grain-boundary diffusion of Zr along the (101̄2)[12̄10] symmetric tilt boundary of hcp Ru by DFT (r2SCAN) (remark: this method missed its lab check) -> migration barrier of the pair of substitutional Zr and a vacancy on Ru sites (along [1-210]) 2.44 eV, migration barrier of the pair of substitutional Zr and a vacancy on Ru sites (along [10-1-1]) 3.36 eV